Va_H in KBH4 (P42/nmc, #137) (host decomposition products as atomic reservoirs) was studied in r²SCAN with HSE06 band edges, where its defect formation energy at mid-gap equals 1.29 eV.